Computed values

When a gold atom occupying a copper lattice site (Au_Cu) in tetragonal Ir4CuAl5 [P4/mmm, tetragonal] (1 in every 4 substituted) is calculated with PET-OMat-S (machine-learned potential), the substitution energy E_sub is 0.0 eV.
We ran PBEsol on a neutral antimony antisite on the tellurium site (Sb_Te) (6-fold site) in a sheet of Bi2Sb2Se3Te3 (20 atoms/cell) (remark: doubtful) and found that its electron work function is 5.2 eV.
We ran PBEsol on a neutral tantalum antisite on the cobalt site (Ta_Co) in cubic TaRhCoZn [F-43m, cubic] (32 atoms/cell) and found that its density of electronic states g(E) within roughly 0.4 eV on either side of the Fermi level is 0.692 states/eV per atom, its net spin magnetization integrated over the cell is 0.000 μ_B and its max. atomic spin moment ms is 0.000 μ_B.
When MnPd4Al5 [P4/mmm] is calculated with PBEsol, the enthalpy of formation is -0.8 eV atom⁻¹.
We ran r2SCAN+SOC on a gallium atom occupying an aluminum lattice site (Ga_Al) (next to 8 Al and 6 Mo) in tetragonal Mo4Al3 [I4/mmm, tetragonal] (1 in every 15 substituted) (remark: doubtful: it includes the strain energy of another functional's geometry) and found that its substitution energy E_sub is 0.3 eV.
We ran r²SCAN on a (10-10)-oriented surface of hexagonal Pd2Bi [P-62m, hexagonal] (film 20.0 angstroms in thickness) and found that its electron work function is 4.4 eV.
We ran MACE-MPA-0 (machine-learned potential) on monoclinic Ga6As5Sb [Cm, monoclinic] and found that its vt (polycrystal) is 2.094 km/s and its Debye temperature (elastic) is 238.9 K.
When a (101)-oriented surface of tetragonal Mn2FeB2 [P4/mbm, tetragonal] (film 5.1 angstroms in thickness) is calculated with PBEsol+DMFT, the maximum dynamically screened moment of a d shell in the paramagnetic state is 3.409 μ_B and the largest instantaneous d-shell moment m_inst is 3.598 μ_B.